Computed values

amorphous phase of InGaZnO₄ (3 K/ps quench), 24 In atoms, defect-free, quenched sample 8 by r²SCAN (remark: not checked against measurements; a learned potential made the glass) => σ of the initial-state In 1s CLS over atoms 0.23 eV, min. In 1s ΔEB (initial state, vs. mean) -0.53 eV, maximum initial-state In 1s binding-energy shift relative to the mean over these atoms 0.42 eV